Ca2Ag3 (Immm); r2SCAN+rVV10; formation energy: -0.26 eV per atom
monoclinic ordered SbSeBr0.75Cl0.25 (Cm); r2SCAN+rVV10 (remark: doubtful: it includes the strain energy of another functional's geometry); formation energy: -0.57 eV per atom
cubic ordered Zn0.25Hg0.75Te (P-43m); DFT (LDA); formation energy: -0.21 eV per atom
trigonal AgZn2 (P-3m1); PET-OMat-S (machine-learned potential); formation energy: -0.02 eV per atom
cubic InCu4Sn (F-43m); MS1; formation energy: -0.01 eV per atom
monoclinic PtMnS4 (P2/m); hybrid DFT (HSE06) (remark: not the ground state; doubtful: it includes the strain energy of another functional's geometry); formation energy: -0.48 eV per atom
Al3B3As4Sb2 (P3m1); AM05; formation energy: 0.17 eV per atom
cubic Au6SnSb (Fm-3m); hybrid DFT (HSE06) (remark: doubtful: it includes the strain energy of another functional's geometry); formation energy: 0.04 eV per atom
tetragonal CaGe2Al2 (P4/nmm); hybrid DFT (HSE06); formation energy: -0.24 eV per atom
tetragonal TiNbMoCu5 (P4/mmm); DFT (LDA) (remark: doubtful: it includes the strain energy of another functional's geometry); formation energy: 0.06 eV per atom
monoclinic Sr2Ca4P3At3 (C2/m); PET-MAD-S 1.6+D3(BJ) (machine-learned potential); formation energy: -1.59 eV per atom
tetragonal AlGaPN (I-4m2); GAM; formation energy: 0.56 eV per atom
monoclinic NaInSTe (Cc); DFT (PBEsol); formation energy: -0.70 eV per atom
orthorhombic TiAuZnSi (Pmmm); SG4; formation energy: -0.43 eV per atom
Cd2SrO3 (P-3m1); mBEEF; formation energy: -1.76 eV per atom
Al3GaN2As2 (Amm2); vdW-DF-cx (remark: doubtful: it includes the strain energy of another functional's geometry); formation energy: -0.52 eV per atom
MnCu2SiS4 (Pmn21); hybrid DFT (HSE06); formation energy: -0.77 eV per atom
hexagonal KGaSi (P63/mmc); WC; formation energy: -0.15 eV per atom
hexagonal ScZn3 (P63/mmc); vdW-DF-cx (remark: doubtful: it includes the strain energy of another functional's geometry); formation energy: -0.33 eV per atom
Hg7Se6Te (R3m); DFT (LDA) (remark: doubtful: it includes the strain energy of another functional's geometry); formation energy: -0.17 eV per atom
CuGa2Te4 (P-42m); BLYP (remark: doubtful: it includes the strain energy of another functional's geometry); formation energy: -0.24 eV per atom
trigonal CaMg2As2 (P-3m1); DFT (PBEsol); formation energy: -0.94 eV per atom
rhombohedral BaSrAuZn (R3m); vdW-DF3-opt1; formation energy: -0.47 eV per atom
In3AlAs3Sb (R3m); DFT (r2SCAN); formation energy: -0.35 eV per atom